Simulation summary

Task: estimate the LDA result for PtAg (Pmmn, #59) (remark: doubtful: it includes the strain energy of another functional's geometry).
Answer: formation energy from the elements 0.01 eV per atom

Q: What does PBEsol give for Sc4C3 (I-43d, #220)?
A: The formation energy from the elements is -0.56 eV per atom.

Q: What does HSE06 give for RhPt2Ni2Al5 (P4/mmm, #123) (remark: doubtful: it includes the strain energy of another functional's geometry)?
A: The formation energy from the elements is -0.99 eV per atom.

Task: estimate the HSE06 result for ThCuPO (P4/nmm, #129) (remark: doubtful: it includes the strain energy of another functional's geometry).
Answer: formation energy from the elements -2.13 eV per atom

Task: estimate the SOGGA result for PbMn2Cl6 (P-31m) (remark: doubtful: it includes the strain energy of another functional's geometry).
Answer: formation energy from the elements -1.04 eV per atom

Task: estimate the r2SCAN result for SrMn2C2 (I4/mmm, #139).
Answer: formation energy from the elements -0.12 eV per atom

Task: estimate the r2SCAN result for Mg2Pb2Se3Te (P1).
Answer: formation energy from the elements -0.92 eV per atom

Q: What does PET-OMAD-S (machine-learned potential) give for Tl3AsSe2S (Cm, #8)?
A: The formation energy from the elements is -0.26 eV per atom.

Q: What does PBEsol give for Cu3AgZn2Si2S8 (C2, #5)?
A: The formation energy from the elements is -0.57 eV per atom.

Task: estimate the MACE-MPA-0 (machine-learned potential) result for FeRhCu2 (I-4m2, #119).
Answer: formation energy from the elements 0.02 eV per atom

Q: What does LDA give for Mg4La2PtCu (Amm2, #38)?
A: The formation energy from the elements is -0.42 eV per atom.

Task: estimate the rVV10 result for Li2H8AsPC2O6 (P2_1, #4).
Answer: formation energy from the elements -1.15 eV per atom

Q: What does r2SCAN give for Yb2Pd3Ir (R-3m, #166) (remark: doubtful: two programs disagree under PBEsol)?
A: The formation energy from the elements is -0.85 eV per atom.

Q: What does PBEsol give for CoPtCu (I4mm, #107)?
A: The formation energy from the elements is 0.01 eV per atom.

Task: estimate the r2SCAN result for Hf4VN4 (I4/m).
Answer: formation energy from the elements -1.60 eV per atom

Q: What does HSE06 give for PtTe5 (P2/m, #10) (remark: doubtful: it includes the strain energy of another functional's geometry)?
A: The formation energy from the elements is -0.20 eV per atom.

Q: What does rev-vdW-DF2 give for pyrite-type LiO2 (remark: doubtful: it includes the strain energy of another functional's geometry)?
A: The formation energy from the elements is -1.01 eV per atom.

Task: estimate the MS0 result for HfSe2 (Pca2_1, #29) (remark: doubtful: it includes the strain energy of another functional's geometry).
Answer: formation energy from the elements -1.19 eV per atom

Q: What does PET-OMat-S+D3(BJ) (machine-learned potential) give for B2PSb (R3m, #160)?
A: The formation energy from the elements is 0.12 eV per atom.

Task: estimate the MACE-MPA-0 (machine-learned potential) result for SrLa5Ag6 (Cmmm, #65).
Answer: formation energy from the elements -0.27 eV per atom

Q: What does PET-OMat-S (machine-learned potential) give for Ti4Ag7Au (I4mm, #107)?
A: The formation energy from the elements is -0.07 eV per atom.

Q: What does rev-vdW-DF2 give for ZrNbSn2Te7Se (Pm, #6)?
A: The formation energy from the elements is -0.40 eV per atom.

Q: What does PBEsol give for Co3Cu (P4/mmm, #123)?
A: The formation energy from the elements is 0.10 eV per atom.

Task: estimate the MACE-MPA-0 (machine-learned potential) result for Ge2HfTiO6 (R3m, #160).
Answer: formation energy from the elements -2.50 eV per atom

Q: What does PET-MAD-S 1.6 (machine-learned potential) give for Ta4Se7S (Pm) (remark: doubtful: it includes the strain energy of another functional's geometry)?
A: The formation energy from the elements is -0.96 eV per atom.

Q: What does PBEsol give for LaPd5Al2 (I4/mmm, #139)?
A: The formation energy from the elements is -0.89 eV per atom.

Task: estimate the r2SCAN+D3(BJ) result for TiSnSe4 (P2/c).
Answer: formation energy from the elements -0.82 eV per atom

Q: What does MS2 give for Sb4SiSe8 (F-43m, #216)?
A: The formation energy from the elements is -0.25 eV per atom.

Q: What does PET-OMAD-S (machine-learned potential) give for Ti4Rh4AsP3 (P-43m, #215)?
A: The formation energy from the elements is -0.98 eV per atom.

Q: What does PBEsol give for WMo2AlN4 (P3m1, #156)?
A: The formation energy from the elements is -0.50 eV per atom.

Task: estimate the HSE06 result for Ta3TiV6Cu2 (R3m, #160).
Answer: formation energy from the elements 0.02 eV per atom

Q: What does r2SCAN give for CsK5S6 (Amm2)?
A: The formation energy from the elements is -1.12 eV per atom.